First-principles data

- HfZrTi2O8 (space group Cmm2), +1% strain along [100], no Poisson relaxation: PET-MAD-S 1.6 (machine-learned potential) energy relative to the unstrained cell 1.564 meV/atom, uniaxial stress, positive in tension 4.275 GPa
- ZnSiN2 (space group P3m1), -0.5% uniaxial strain along [0001]: WC energy relative to the unstrained cell 0.353 meV/atom, uniaxial stress, positive in tension -1.847 GPa
- Cu2CdSnO4 (space group C2/m), biaxially strained by -1.5% in the (001) plane: DFT (PBE) energy relative to the unstrained cell 4.718 meV/atom, mean in-plane stress, positive in tension -3.208 GPa
- LiNbO3 (space group C2/m), -0.8% uniaxial strain along [010]: DFT (PBEsol) energy relative to the unstrained cell 0.409 meV/atom, uniaxial stress, positive in tension -1.253 GPa
- HfTi3N4 (space group P4/mmm), biaxially strained by -1% in the (001) plane: SevenNet-0 (machine-learned potential) energy relative to the unstrained cell 4.712 meV/atom, mean in-plane stress, positive in tension -7.539 GPa
- NaLaZr2O6 (space group Imm2), shear strain of +1.8% between the [010] and [001] directions: SevenNet-l3i5 (machine-learned potential) energy relative to the unstrained cell 0.874 meV/atom, shear stress 1.116 GPa
- cubic ZrN, biaxially strained by +1% in the (001) plane: PET-OMAD-S (machine-learned potential) energy relative to the unstrained cell 4.126 meV/atom, mean in-plane stress, positive in tension 5.466 GPa
- TiMoCo6 (space group P-6m2), biaxially strained by -2.4% in the (0001) plane: MACE-MPA-0 (machine-learned potential) energy relative to the unstrained cell 17.76 meV/atom, mean in-plane stress, positive in tension -10.55 GPa
- HfZrO4 (space group Pc), +1.5% biaxial strain parallel to (100), zero out-of-plane strain: DFT (PBE) (remark: doubtful) energy relative to the unstrained cell 7.098 meV/atom
- HfSn3Se8 (space group I-42m), +0.75% biaxial strain in the (001) plane: PET-OMAD-S (machine-learned potential) energy relative to the unstrained cell 0.935 meV/atom, mean in-plane stress, positive in tension 0.783 GPa
- GeSiN2O (space group Cm), -0.5% strain applied along the [100] axis: PET-MAD-S 1.6 (machine-learned potential) energy relative to the unstrained cell 0.191 meV/atom, uniaxial stress, positive in tension -0.933 GPa
- TiV3Co4Si4 (space group Pm), +0.8% strain applied along the [100] axis: PET-OMat-S (machine-learned potential) energy relative to the unstrained cell 0.516 meV/atom, uniaxial stress, positive in tension 1.674 GPa
- Sc2TiBiO6 (space group R3), +2.4% biaxial strain in the (11-20) plane, other dimensions held: MACE-MPA-0 (machine-learned potential) energy relative to the unstrained cell 12.87 meV/atom, mean in-plane stress, positive in tension 6.417 GPa
- TaNb2VO10 (space group Pm), -0.75% strain applied along the [100] axis: PBE+D3(BJ) energy relative to the unstrained cell 0.360 meV/atom, uniaxial stress, positive in tension -1.256 GPa
- Ga2AlAs3 (space group I-4m2), biaxially strained by +2% in the (001) plane: DFT (PBE) energy relative to the unstrained cell 5.833 meV/atom, mean in-plane stress, positive in tension 1.984 GPa
- In3Ga3N4Sb2 (space group Cm), +3% biaxial strain parallel to (100), zero out-of-plane strain: DFT (PBEsol) (remark: doubtful) energy relative to the unstrained cell 16.42 meV/atom
- Cd7HgS8 (space group Cm), biaxially strained by -1% in the (010) plane: Stillinger-Weber (force field) energy relative to the unstrained cell 2.069 meV/atom, mean in-plane stress, positive in tension -1.327 GPa
- Nb2MnCoSb2 (space group R3m), +1.5% strain applied along the [11-20] axis: SevenNet-0 (machine-learned potential) energy relative to the unstrained cell 0.941 meV/atom, uniaxial stress, positive in tension 1.016 GPa
- NaH2AlCO5 (space group Imma), +2% uniaxial strain along [001]: PET-OMat-S (machine-learned potential) energy relative to the unstrained cell 0.729 meV/atom, uniaxial stress, positive in tension 1.190 GPa
- MgCdZnO3 (space group P3m1), biaxially strained by -1% in the (11-20) plane: SevenNet-0 (machine-learned potential) energy relative to the unstrained cell 1.680 meV/atom, mean in-plane stress, positive in tension -2.418 GPa
- SrSnO2 (space group P21/m), +1.5% shear strain between [001] and [010]: DFT (PBEsol) energy relative to the unstrained cell 0.447 meV/atom, shear stress 0.460 GPa, hole mass (harmonic mean over directions) 2.955 m_e
- GaAlNP (space group Pmm2), +0.5% strain applied along the [100] axis: TPSS (remark: doubtful: it includes the strain energy of another functional's geometry) energy relative to the unstrained cell 0.491 meV/atom
- Cs2SeBr6 (space group Fm-3m), -2.4% uniaxial strain along [111]: PBE+D3 energy relative to the unstrained cell 1.485 meV/atom, uniaxial stress, positive in tension -0.546 GPa
- Ge2Sc2Te5 (space group P-3m1), biaxially strained by -2.4% in the (0001) plane: DFT-LDA energy relative to the unstrained cell 9.862 meV/atom, mean in-plane stress, positive in tension -2.511 GPa